HSE06 on r2SCAN+rVV10 geometries run on non-polar orthorhombic Hf0.5Zr0.5O2 (space group Pbcn) co-doped with 12.5 cat.% In and 12.5 cat.% Nb, stress-free, one quasi-random Hf12Zr12In4Nb4O64 cell (remark: not checked against measurements) finished: highest occupied state relative to that of the ferroelectric Pca2_1 phase (anion alignment) = -0.30 eV, ΔEC relative to the polar Pca21 phase (aligned at the anions) = 0.15 eV
HSE06 on r2SCAN+rVV10 geometries run on orthorhombic HfO2 (Pbcn, nonpolar) doped with 6.25 cation% Nb and 3.12 anion% N, stress-free, one quasi-random Hf30Nb2O62N2 cell (remark: not checked against measurements) finished: highest occupied state relative to that of the ferroelectric Pca2_1 phase (anion alignment) = -0.12 eV, ΔEC relative to the polar Pca21 phase (aligned at the anions) = 0.18 eV
HSE06 on r2SCAN+rVV10 geometries run on tetragonal (P42/nmc) ZrO2 with Si on 6.25% of the cation sites, stress-free, one quasi-random Zr30Si2O64 cell (remark: not checked against measurements) finished: highest occupied state relative to that of the ferroelectric Pca2_1 phase (anion alignment) = -0.12 eV, ΔEC relative to the polar Pca21 phase (aligned at the anions) = 0.18 eV
HSE06 on r2SCAN+rVV10 geometries run on In-doped monoclinic HfO2 (P21/c) with In on 6.25% of cation sites and charge-compensating vacancies on 1.56% of O sites, stress-free, one quasi-random Hf30In2O63 cell (remark: not checked against measurements) finished: highest occupied state relative to that of the ferroelectric Pca2_1 phase (anion alignment) = 0.04 eV, ΔEC relative to the polar Pca21 phase (aligned at the anions) = -0.09 eV
HSE06 on r2SCAN+rVV10 geometries run on Sc:Hf0.5Zr0.5O2, tetragonal P42/nmc, 6.25% cation-site substitution with 1.56% compensating and 1.56% additional uncompensated O-site vacancies, stress-free, one quasi-random Hf15Zr15Sc2O62 cell (remark: not checked against measurements) finished: highest occupied state relative to that of the ferroelectric Pca2_1 phase (anion alignment) = 0.48 eV, ΔEC relative to the polar Pca21 phase (aligned at the anions) = 0.51 eV
HSE06 on r2SCAN+rVV10 geometries run on non-polar orthorhombic HfO2 (space group Pbcn) co-doped with 12.5 cat.% Ga and 12.5 cat.% Ta, stress-free, one quasi-random Hf24Ga4Ta4O64 cell (remark: not checked against measurements) finished: highest occupied state relative to that of the ferroelectric Pca2_1 phase (anion alignment) = -0.29 eV, ΔEC relative to the polar Pca21 phase (aligned at the anions) = -0.17 eV
HSE06 on r2SCAN+rVV10 geometries run on t-phase (P42/nmc) ZrO2 with Gd and Si dopants on 6.25% and 3.12% of the cation sites and compensating vacancies on 1.56% of the O sublattice, stress-free, one quasi-random Zr29Gd2SiO63 cell (remark: not checked against measurements; 4f levels left out) finished: highest occupied state relative to that of the ferroelectric Pca2_1 phase (anion alignment) = -0.15 eV, ΔEC relative to the polar Pca21 phase (aligned at the anions) = 0.29 eV
HSE06 on r2SCAN+rVV10 geometries run on La/Nb co-doped tetragonal ZrO2 (P42/nmc) with 3.12% La and 3.12% Nb on the cation sites, stress-free, one quasi-random Zr30LaNbO64 cell (remark: not checked against measurements) finished: highest occupied state relative to that of the ferroelectric Pca2_1 phase (anion alignment) = -0.15 eV, ΔEC relative to the polar Pca21 phase (aligned at the anions) = 0.15 eV
HSE06 on r2SCAN+rVV10 geometries run on In/Ta co-doped tetragonal HfO2 (P42/nmc) with 12.5% In and 12.5% Ta on the cation sites, stress-free, one quasi-random Hf24In4Ta4O64 cell (remark: not checked against measurements; the tetragonal cell is distorted, and is tetragonal only on average) finished: highest occupied state relative to that of the ferroelectric Pca2_1 phase (anion alignment) = 0.00 eV, ΔEC relative to the polar Pca21 phase (aligned at the anions) = 0.00 eV
HSE06 on r2SCAN+rVV10 geometries run on tetragonal (P42/nmc) HfO2 with La on 6.25% of the cation sites and Ta on 6.25% of the cation sites, stress-free, one quasi-random Hf28La2Ta2O64 cell (remark: not checked against measurements; the tetragonal cell is distorted, and is tetragonal only on average) finished: highest occupied state relative to that of the ferroelectric Pca2_1 phase (anion alignment) = -0.09 eV, ΔEC relative to the polar Pca21 phase (aligned at the anions) = 0.06 eV
HSE06 on r2SCAN+rVV10 geometries run on orthorhombic Hf0.5Zr0.5O2 (Pbcn, nonpolar) doped with 6.25 cation% V and 3.12 anion% N, stress-free, one quasi-random Hf15Zr15V2O62N2 cell (remark: not checked against measurements) finished: highest occupied state relative to that of the ferroelectric Pca2_1 phase (anion alignment) = -0.16 eV, ΔEC relative to the polar Pca21 phase (aligned at the anions) = 0.10 eV
HSE06 on r2SCAN+rVV10 geometries run on monoclinic (P21/c) Hf0.5Zr0.5O2 with La on 12.5% and Ge on 6.25% of cation sites and compensating vacancies on 3.12% of O sites, stress-free, one quasi-random Hf13Zr13La4Ge2O62 cell (remark: not checked against measurements) finished: highest occupied state relative to that of the ferroelectric Pca2_1 phase (anion alignment) = 0.23 eV, ΔEC relative to the polar Pca21 phase (aligned at the anions) = -0.12 eV
HSE06 on r2SCAN+rVV10 geometries run on monoclinic (P21/c) HfO2 with La on 6.25% and Ce on 3.12% of cation sites and compensating vacancies on 1.56% of O sites, stress-free, one quasi-random Hf29La2CeO63 cell (remark: not checked against measurements) finished: highest occupied state relative to that of the ferroelectric Pca2_1 phase (anion alignment) = 0.02 eV, ΔEC relative to the polar Pca21 phase (aligned at the anions) = -0.37 eV
HSE06 on r2SCAN+rVV10 geometries run on monoclinic (P21/c) Hf0.5Zr0.5O2 with La on 6.25% and Al on 6.25% of cation sites and compensating vacancies on 3.12% of O sites, stress-free, one quasi-random Hf14Zr14La2Al2O62 cell (remark: not checked against measurements; the polar phase is strongly distorted) finished: highest occupied state relative to that of the ferroelectric Pca2_1 phase (anion alignment) = -0.13 eV, ΔEC relative to the polar Pca21 phase (aligned at the anions) = 0.12 eV
HSE06 on r2SCAN+rVV10 geometries run on neodymium-doped tetragonal Hf0.5Zr0.5O2 (space group P42/nmc) with Nd on 18.8% of its cation sites and compensating vacancies on 4.69% of its O sites, stress-free, one quasi-random Hf13Zr13Nd6O61 cell (remark: not checked against measurements; the polar phase is strongly distorted; the tetragonal cell is distorted, and is tetragonal only on average; nearer to cubic than to tetragonal; 4f levels left out) finished: highest occupied state relative to that of the ferroelectric Pca2_1 phase (anion alignment) = 0.12 eV, ΔEC relative to the polar Pca21 phase (aligned at the anions) = 0.26 eV
HSE06 on r2SCAN+rVV10 geometries run on vacancy-compensated Sm-doped Hf0.5Zr0.5O2 in the antipolar Pbca structure, 6.25% Sm on cation sites, 1.56% V_O on O sites, stress-free, one quasi-random Hf15Zr15Sm2O63 cell (remark: not checked against measurements; 4f levels left out) finished: highest occupied state relative to that of the ferroelectric Pca2_1 phase (anion alignment) = -0.08 eV, ΔEC relative to the polar Pca21 phase (aligned at the anions) = 0.07 eV
HSE06 on r2SCAN+rVV10 geometries run on (La, Al)-codoped Pbcn HfO2 with 6.25% La and 6.25% Al on the cation sublattice and 3.12% compensating vacancies on the O sublattice, stress-free, one quasi-random Hf28La2Al2O62 cell (remark: not checked against measurements; the polar phase is strongly distorted) finished: highest occupied state relative to that of the ferroelectric Pca2_1 phase (anion alignment) = -0.36 eV, ΔEC relative to the polar Pca21 phase (aligned at the anions) = 0.03 eV
HSE06 on r2SCAN+rVV10 geometries run on Ti-doped monoclinic HfO2 (P21/c) with 18.8% of cation sites substituted, stress-free, one quasi-random Hf26Ti6O64 cell (remark: not checked against measurements) finished: highest occupied state relative to that of the ferroelectric Pca2_1 phase (anion alignment) = 0.06 eV, ΔEC relative to the polar Pca21 phase (aligned at the anions) = 0.21 eV
HSE06 on r2SCAN+rVV10 geometries run on In,Ta co-doped antipolar orthorhombic Pbca HfO2 with 3.12% In and 3.12% Ta on the cation sites, stress-free, one quasi-random Hf30InTaO64 cell (remark: not checked against measurements) finished: highest occupied state relative to that of the ferroelectric Pca2_1 phase (anion alignment) = -0.12 eV, ΔEC relative to the polar Pca21 phase (aligned at the anions) = -0.06 eV
HSE06 on r2SCAN+rVV10 geometries run on Sc,Ta co-doped antipolar orthorhombic Pbca ZrO2 with 12.5% Sc and 12.5% Ta on the cation sites, stress-free, one quasi-random Zr24Sc4Ta4O64 cell (remark: not checked against measurements) finished: highest occupied state relative to that of the ferroelectric Pca2_1 phase (anion alignment) = -0.09 eV, ΔEC relative to the polar Pca21 phase (aligned at the anions) = -0.15 eV
HSE06 on r2SCAN+rVV10 geometries run on antipolar Pbca Hf0.5Zr0.5O2 co-doped with 6.25% Y and 3.12% Ge on the cation sublattice and charge-compensated by 1.56% vacancies on the O sublattice, stress-free, one quasi-random Zr15Hf14Y2GeO63 cell (remark: not checked against measurements) finished: highest occupied state relative to that of the ferroelectric Pca2_1 phase (anion alignment) = -0.15 eV, ΔEC relative to the polar Pca21 phase (aligned at the anions) = 0.03 eV
HSE06 on r2SCAN+rVV10 geometries run on Sn-substituted HfO2 with the tetragonal P42/nmc structure and an Sn cation fraction of 25%, stress-free, one quasi-random Hf24Sn8O64 cell (remark: not checked against measurements; the tetragonal cell is distorted, and is tetragonal only on average) finished: highest occupied state relative to that of the ferroelectric Pca2_1 phase (anion alignment) = -0.04 eV, ΔEC relative to the polar Pca21 phase (aligned at the anions) = 0.26 eV
HSE06 on r2SCAN+rVV10 geometries run on monoclinic (P21/c) HfO2 with Sr on 6.25% of the cation sites and compensating vacancies on 3.12% of the O sites, with the dopants filling adjacent cation planes in turn, normal to the polar phase's b axis, stress-free, Hf30Sr2O62 cell (remark: not checked against measurements) finished: highest occupied state relative to that of the ferroelectric Pca2_1 phase (anion alignment) = -0.27 eV, ΔEC relative to the polar Pca21 phase (aligned at the anions) = 0.51 eV
HSE06 on r2SCAN+rVV10 geometries run on Lu/Nb co-doped tetragonal Hf0.5Zr0.5O2 (P42/nmc) with 12.5% Lu and 12.5% Nb on the cation sites, stress-free, one quasi-random Hf12Zr12Lu4Nb4O64 cell (remark: not checked against measurements) finished: highest occupied state relative to that of the ferroelectric Pca2_1 phase (anion alignment) = -0.09 eV, ΔEC relative to the polar Pca21 phase (aligned at the anions) = 0.12 eV